DFT results

formula  space group  theory  heat of formation [eV/atom]
CsSrAs  P4/nmm  r2SCAN  -1.01
LaFeCrO6  P312  r2SCAN  -2.30
LaMnSiF  P4/nmm  r2SCAN  -1.92
CuAl2-type FeSn2  -  PBE  0.01